First-principles data

Calculations on an O atom (neighbours Ga at 1.88 Å (which has 3 O), In at 2.20 Å (6 O), In at 2.20 Å (5 O), In at 2.26 Å (6 O); 3.41 Å from the defect) at an O vacancy holding one H (charge -1; as H on metal; the missing O was bonded to 3 In and 1 Ga; nearest metals Ga at 1.7 Å, In at 1.9 Å, In at 2.4 Å, In at 2.5 Å and In at 3.6 Å) in a-InGaO (In:Ga = 3:1) with r2SCAN (remark: not checked against measurements; a learned potential made the glass; it may ionize in a larger cell; metals trap two of the electrons, and in HSE06 such forms are almost never as stable as charge +1; without the cell's charged background, about 0.2 eV higher per unit of positive charge; with the core hole its sign may differ) yield an initial-state contribution to the O 1s binding energy shift from the average over O atoms in the defect-free film of 0.23 eV and an initial-state oxygen 1s core-electron binding energy minus that of the same atom without the defect of -0.39 eV. Calculations on an O atom (bonded to 2 In, 1 Ga and 1 Zn; 3.20 Å from the defect) at an O vacancy holding two H (charge +2; as one H on metal and a hydroxyl; the missing O was bonded to 1 In, 1 Ga and 1 Zn; nearest metals Zn at 1.9 Å, Ga at 2.1 Å, In at 2.9 Å, Ga at 3.3 Å and Ga at 3.3 Å) in amorphous In-Ga-Zn oxide (In:Ga:Zn = 1:2:1) with r2SCAN (remark: not checked against measurements; a learned potential made the glass; without the cell's charged background, about 0.2 eV higher per unit of positive charge; with the core hole its sign may differ) yield an initial-state contribution to the O 1s binding energy shift from the average over O atoms in the defect-free film of 0.03 eV and an initial-state oxygen 1s core-electron binding energy minus that of the same atom without the defect of 0.16 eV. Calculations on an O atom (bonded to 4 In; 3.21 Å from the defect) at an O vacancy holding one H (charge +1; as H on metal; the missing O was bonded to 4 In; nearest metals In at 2.3 Å, In at 2.4 Å, In at 2.5 Å, In at 2.6 Å and In at 3.5 Å) in amorphous In2O3 with r2SCAN (remark: not checked against measurements; a learned potential made the glass; without the cell's charged background, about 0.2 eV higher per unit of positive charge; with the core hole its sign may differ) yield an initial-state contribution to the O 1s binding energy shift from the average over O atoms in the defect-free film of 0.08 eV and an initial-state oxygen 1s core-electron binding energy minus that of the same atom without the defect of 0.14 eV. With r2SCAN, we obtain for an O atom (bonded to 1 In and 3 Zn; to 2 In and 2 Zn without the defect; 2.82 Å from the defect) at an O vacancy (charge 0; the missing O was bonded to 1 In and 2 Zn; nearest metals Zn at 1.7 Å, In at 1.8 Å, Zn at 2.4 Å, In at 3.5 Å and In at 3.5 Å) in a-InZnO (In:Zn = 2:1) (remark: not checked against measurements; a learned potential made the glass; includes a lasting rearrangement of the glass; with the core hole its sign may differ) an initial-state contribution to the O 1s binding energy shift from the average over O atoms in the defect-free film of 0.02 eV and an initial-state oxygen 1s core-electron binding energy minus that of the same atom without the defect of 0.25 eV. Calculations on an O atom (bonded to 4 Zn; 3.14 Å from the defect) at an O vacancy (charge +2; the missing O was bonded to 2 In and 2 Zn; nearest metals In at 2.4 Å, In at 2.5 Å, Zn at 2.6 Å, Zn at 2.6 Å and Zn at 3.4 Å) in a-InZnO (In:Zn = 1:5) with r2SCAN (remark: not checked against measurements; a learned potential made the glass; without the cell's charged background, about 0.2 eV higher per unit of positive charge; with the core hole its sign may differ) yield an initial-state contribution to the O 1s binding energy shift from the average over O atoms in the defect-free film of 0.10 eV and an initial-state oxygen 1s core-electron binding energy minus that of the same atom without the defect of 0.07 eV. With r2SCAN, we obtain for an O atom (bonded to 4 In; to 3 In without the defect; 2.93 Å from the defect) at an O vacancy (charge +2; the missing O was bonded to 2 In and 2 Zn; nearest metals In at 2.0 Å, In at 2.2 Å, Zn at 2.6 Å, Zn at 2.9 Å and Zn at 3.1 Å) in amorphous In-Ga-Zn-O (In:Ga:Zn = 3:1:1) (remark: not checked against measurements; a learned potential made the glass; includes a lasting rearrangement of the glass; without the cell's charged background, about 0.2 eV higher per unit of positive charge; with the core hole its sign may differ) an initial-state contribution to the O 1s binding energy shift from the average over O atoms in the defect-free film of 0.56 eV and an initial-state oxygen 1s core-electron binding energy minus that of the same atom without the defect of 0.25 eV. Calculations on an O atom (bonded to 4 Zn; 2.71 Å from the defect) at an O vacancy with one H 2.8 Å away (charge -1; as H on metal; the missing O was bonded to 1 Ga and 2 Zn; the metals nearest to the vacant site are Zn at 1.5 Å, Ga at 1.6 Å, Zn at 1.9 Å, Zn at 3.2 Å and Zn at 3.5 Å) in a-GaZnO (Ga:Zn = 1:5) with r2SCAN (remark: not checked against measurements; a learned potential made the glass; metals trap two of the electrons, and in HSE06 such forms are almost never as stable as charge +1; without the cell's charged background, about 0.2 eV higher per unit of positive charge; with the core hole its sign may differ) yield an initial-state contribution to the O 1s binding energy shift from the average over O atoms in the defect-free film of -0.07 eV and an initial-state oxygen 1s core-electron binding energy minus that of the same atom without the defect of -0.41 eV. Calculations on an O atom (bonded to 2 Ga and 1 Zn; 3.81 Å from the defect) at an O vacancy (charge +2; the missing O was bonded to 1 Ga and 2 Zn; nearest metals Zn at 2.1 Å, Zn at 2.1 Å, Ga at 2.5 Å, Zn at 2.9 Å and Zn at 3.3 Å) in a-GaZnO (Ga:Zn = 1:2) with r2SCAN (remark: not checked against measurements; a learned potential made the glass; includes a lasting rearrangement of the glass; without the cell's charged background, about 0.2 eV higher per unit of positive charge; with the core hole its sign may differ) yield an initial-state contribution to the O 1s binding energy shift from the average over O atoms in the defect-free film of 0.12 eV and an initial-state oxygen 1s core-electron binding energy minus that of the same atom without the defect of 0.14 eV. With r2SCAN, we obtain for an O atom (bonded to 2 Ga and 1 Zn; 3.62 Å from the defect) at interstitial H (charge -1; as a hydroxyl; nearest metals Ga at 2.3 Å, Ga at 2.6 Å, Zn at 2.6 Å, Ga at 2.7 Å and In at 2.9 Å) in amorphous In-Ga-Zn-O (In:Ga:Zn = 3:2:1) (remark: not checked against measurements; a learned potential made the glass; it may ionize in a larger cell; metals trap two of the electrons, and in HSE06 such forms are almost never as stable as charge +1; without the cell's charged background, about 0.2 eV higher per unit of positive charge; with the core hole its sign may differ) an initial-state contribution to the O 1s binding energy shift from the average over O atoms in the defect-free film of 0.30 eV and an initial-state oxygen 1s core-electron binding energy minus that of the same atom without the defect of 0.17 eV. Calculations on an O atom (bonded to 3 Ga; 2.99 Å from the defect) at an O vacancy (charge +2; the missing O was bonded to 4 Ga; nearest metals Ga at 2.0 Å, Ga at 2.1 Å, Ga at 2.5 Å, Ga at 2.7 Å and Ga at 3.1 Å) in Ga2O3 in the amorphous state with r2SCAN (remark: not checked against measurements; a learned potential made the glass; without the cell's charged background, about 0.2 eV higher per unit of positive charge; with the core hole its sign may differ) yield an initial-state contribution to the O 1s binding energy shift from the average over O atoms in the defect-free film of 0.04 eV and an initial-state oxygen 1s core-electron binding energy minus that of the same atom without the defect of 0.06 eV. With r2SCAN, we obtain for an O atom (bonded to 1 In, 1 Ga and 1 Zn; 2.71 Å from the defect) at an O vacancy holding one H (charge -1; as H on metal; the missing O was bonded to 2 In, 1 Ga and 1 Zn; nearest metals In at 1.7 Å, Ga at 2.0 Å, In at 2.4 Å, Zn at 2.7 Å and Zn at 3.4 Å) in low-density amorphous InGaZnO4 (4.75 g/cm³) (remark: not checked against measurements; a learned potential made the glass; it may ionize in a larger cell; metals trap two of the electrons, and in HSE06 such forms are almost never as stable as charge +1; without the cell's charged background, about 0.2 eV higher per unit of positive charge; with the core hole its sign may differ) an initial-state contribution to the O 1s binding energy shift from the average over O atoms in the defect-free film of -0.37 eV and an initial-state oxygen 1s core-electron binding energy minus that of the same atom without the defect of -0.01 eV. With r2SCAN, we obtain for an O atom (neighbours Zn at 1.91 Å (which has 3 O), Zn at 2.00 Å (5 O), Zn at 2.04 Å (4 O), Zn at 2.20 Å (5 O); 2.49 Å from the defect) at an O vacancy holding one H (charge +1; as H on metal; the missing O was bonded to 4 Zn; nearest metals Zn at 1.8 Å, Zn at 1.8 Å, Zn at 2.0 Å, Zn at 2.4 Å and Zn at 3.1 Å) in a-InZnO (In:Zn = 1:2) (remark: not checked against measurements; a learned potential made the glass; without the cell's charged background, about 0.2 eV higher per unit of positive charge; with the core hole its sign may differ) an initial-state contribution to the O 1s binding energy shift from the average over O atoms in the defect-free film of 0.36 eV and an initial-state oxygen 1s core-electron binding energy minus that of the same atom without the defect of 0.38 eV. With r2SCAN, we obtain for an O atom (bonded to 1 In, 2 Ga and 1 Zn; 2.30 Å from the defect) at an O vacancy (charge +2; the missing O was bonded to 1 In, 1 Ga and 1 Zn; nearest metals Ga at 2.0 Å, Zn at 2.3 Å, In at 2.8 Å, Ga at 3.1 Å and Zn at 3.1 Å) in amorphous In-Ga-Zn oxide (In:Ga:Zn = 1:4:1) (remark: not checked against measurements; a learned potential made the glass; includes a lasting rearrangement of the glass; without the cell's charged background, about 0.2 eV higher per unit of positive charge; with the core hole its sign may differ) an initial-state contribution to the O 1s binding energy shift from the average over O atoms in the defect-free film of 0.45 eV and an initial-state oxygen 1s core-electron binding energy minus that of the same atom without the defect of 0.49 eV. With r2SCAN, we obtain for an O atom (neighbours Zn at 1.93 Å (which has 4 O), In at 2.09 Å (6 O), In at 2.13 Å (5 O); 2.51 Å from the defect) at an O vacancy with one H 2.6 Å away (charge -1; as H on metal; the missing O was bonded to 2 In and 2 Zn; the metals nearest to the vacant site are Zn at 1.6 Å, In at 1.9 Å, In at 2.1 Å, Zn at 2.5 Å and Zn at 3.5 Å) in amorphous In-Ga-Zn-O (In:Ga:Zn = 2:1:1) (remark: not checked against measurements; a learned potential made the glass; metals trap two of the electrons, and in HSE06 such forms are almost never as stable as charge +1; without the cell's charged background, about 0.2 eV higher per unit of positive charge; with the core hole its sign may differ) an initial-state contribution to the O 1s binding energy shift from the average over O atoms in the defect-free film of -0.46 eV and an initial-state oxygen 1s core-electron binding energy minus that of the same atom without the defect of -0.97 eV. With r2SCAN, we obtain for an O atom (bonded to 1 In and 2 Zn; 2.65 Å from the defect) at an O vacancy holding one H (charge -1; as H on metal; the missing O was bonded to 2 In and 1 Ga; nearest metals Ga at 1.6 Å, In at 1.7 Å, In at 2.4 Å, Zn at 3.3 Å and Zn at 3.7 Å) in amorphous In-Ga-Zn-O (In:Ga:Zn = 5:1:6) (remark: not checked against measurements; a learned potential made the glass; it may ionize in a larger cell; metals trap two of the electrons, and in HSE06 such forms are almost never as stable as charge +1; without the cell's charged background, about 0.2 eV higher per unit of positive charge; with the core hole its sign may differ) an initial-state contribution to the O 1s binding energy shift from the average over O atoms in the defect-free film of -0.02 eV and an initial-state oxygen 1s core-electron binding energy minus that of the same atom without the defect of -0.18 eV. Calculations on an O atom (bonded to 2 In and 1 Zn; 3.45 Å from the defect) at an O vacancy (charge +2; the missing O was bonded to 2 In, 1 Ga and 1 Zn; nearest metals In at 2.0 Å, Ga at 2.1 Å, In at 2.6 Å, Zn at 2.8 Å and Zn at 3.2 Å) in amorphous In-Ga-Zn-O (In:Ga:Zn = 3:1:2) with r2SCAN (remark: not checked against measurements; a learned potential made the glass; includes a lasting rearrangement of the glass; without the cell's charged background, about 0.2 eV higher per unit of positive charge; with the core hole its sign may differ) yield an initial-state contribution to the O 1s binding energy shift from the average over O atoms in the defect-free film of -0.58 eV and an initial-state oxygen 1s core-electron binding energy minus that of the same atom without the defect of -0.07 eV. With r2SCAN, we obtain for an O atom (bonded to 2 In and 1 Ga; 2.58 Å from the defect) at an O vacancy with one H 2.1 Å away (charge -1; as H on metal; the missing O was bonded to 1 In and 2 Ga; the metals nearest to the vacant site are Ga at 1.4 Å, In at 1.7 Å, Ga at 2.5 Å, Ga at 3.4 Å and Ga at 3.4 Å) in a-InGaO (In:Ga = 1:1) (remark: not checked against measurements; a learned potential made the glass; the structure isn't a minimum in HSE06; metals trap two of the electrons, and in HSE06 such forms are almost never as stable as charge +1; without the cell's charged background, about 0.2 eV higher per unit of positive charge; with the core hole its sign may differ) an initial-state contribution to the O 1s binding energy shift from the average over O atoms in the defect-free film of 0.23 eV and an initial-state oxygen 1s core-electron binding energy minus that of the same atom without the defect of 0.22 eV. With r2SCAN, we obtain for an O atom (bonded to 4 In; 3.87 Å from the defect) at interstitial H (charge -1; as H on metal; nearest metals Zn at 1.7 Å, In at 1.9 Å, In at 2.3 Å, In at 3.1 Å and In at 3.4 Å) in a-InZnO (In:Zn = 5:1) (remark: not checked against measurements; a learned potential made the glass; usually not the lowest form at this charge; without the cell's charged background, about 0.2 eV higher per unit of positive charge; with the core hole its sign may differ) an initial-state contribution to the O 1s binding energy shift from the average over O atoms in the defect-free film of 0.01 eV and an initial-state oxygen 1s core-electron binding energy minus that of the same atom without the defect of 0.04 eV. Calculations on an O atom (bonded to 3 In and 1 Zn; 3.13 Å from the defect) at interstitial H (charge -1; as H on metal; nearest metals Zn at 1.7 Å, In at 1.9 Å, Zn at 2.9 Å, Zn at 3.3 Å and Zn at 3.4 Å) in a-InZnO (In:Zn = 1:1) with r2SCAN (remark: not checked against measurements; a learned potential made the glass; usually not the lowest form at this charge; includes a lasting rearrangement of the glass; without the cell's charged background, about 0.2 eV higher per unit of positive charge; with the core hole its sign may differ) yield an initial-state contribution to the O 1s binding energy shift from the average over O atoms in the defect-free film of 0.47 eV and an initial-state oxygen 1s core-electron binding energy minus that of the same atom without the defect of 0.32 eV. With r2SCAN, we obtain for an O atom (bonded to 1 In and 2 Ga; to 2 In and 2 Ga without the defect; 2.51 Å from the defect) at an O vacancy (charge +2; the missing O was bonded to 1 In and 2 Ga; nearest metals Ga at 2.4 Å, In at 2.5 Å, Ga at 2.5 Å, In at 3.1 Å and Ga at 3.6 Å) in a-InGaO (In:Ga = 1:2) (remark: not checked against measurements; a learned potential made the glass; includes a lasting rearrangement of the glass; without the cell's charged background, about 0.2 eV higher per unit of positive charge; with the core hole its sign may differ) an initial-state contribution to the O 1s binding energy shift from the average over O atoms in the defect-free film of 0.88 eV and an initial-state oxygen 1s core-electron binding energy minus that of the same atom without the defect of 0.77 eV. Calculations on an O atom (neighbours Ga at 1.87 Å (which has 4 O), Ga at 1.88 Å (4 O), In at 2.09 Å (4 O); 3.1 Å from the defect) at an O vacancy holding one H (charge +1; as H on metal; the missing O was bonded to 2 In and 2 Ga; nearest metals Ga at 1.9 Å, Ga at 2.4 Å, In at 2.4 Å, In at 2.8 Å and In at 3.4 Å) in amorphous In-Ga-Zn-O (In:Ga:Zn = 2:3:1) with r2SCAN (remark: not checked against measurements; a learned potential made the glass; without the cell's charged background, about 0.2 eV higher per unit of positive charge; with the core hole its sign may differ) yield an initial-state contribution to the O 1s binding energy shift from the average over O atoms in the defect-free film of 0.49 eV and an initial-state oxygen 1s core-electron binding energy minus that of the same atom without the defect of 0.30 eV. Calculations on an O atom (bonded to 1 Ga and 3 Zn; 3.07 Å from the defect) at interstitial H (charge +1; as a hydroxyl; nearest metals Ga at 2.4 Å, Zn at 2.6 Å, Zn at 2.6 Å, Ga at 2.6 Å and Zn at 2.7 Å) in amorphous Ga-Zn oxide (Ga:Zn = 1:1) with r2SCAN (remark: not checked against measurements; a learned potential made the glass; without the cell's charged background, about 0.2 eV higher per unit of positive charge; with the core hole its sign may differ) yield an initial-state contribution to the O 1s binding energy shift from the average over O atoms in the defect-free film of 0.21 eV and an initial-state oxygen 1s core-electron binding energy minus that of the same atom without the defect of 0.12 eV. With r2SCAN, we obtain for an O atom (bonded to 3 In and 1 Ga; 3.93 Å from the defect) at an O vacancy (charge 0; the missing O was bonded to 3 In; nearest metals In at 1.7 Å, In at 2.0 Å, In at 2.2 Å, In at 3.2 Å and In at 3.3 Å) in amorphous In-Ga oxide (In:Ga = 2:1) (remark: not checked against measurements; a learned potential made the glass; with the core hole its sign may differ) an initial-state contribution to the O 1s binding energy shift from the average over O atoms in the defect-free film of 0.29 eV and an initial-state oxygen 1s core-electron binding energy minus that of the same atom without the defect of -0.19 eV. Calculations on an O atom (bonded to 4 In; 3.55 Å from the defect) at two interstitial H from a split H2 (charge 0; as one H on metal and a hydroxyl; the metals nearest to either H are In at 1.9 Å, In at 2.0 Å, In at 2.5 Å, In at 2.6 Å and In at 2.7 Å) in amorphous In-Ga-Zn-O (In:Ga:Zn = 10:1:1) with r2SCAN (remark: not checked against measurements; a learned potential made the glass; with the core hole its sign may differ) yield an initial-state contribution to the O 1s binding energy shift from the average over O atoms in the defect-free film of 0.02 eV and an initial-state oxygen 1s core-electron binding energy minus that of the same atom without the defect of 0.21 eV.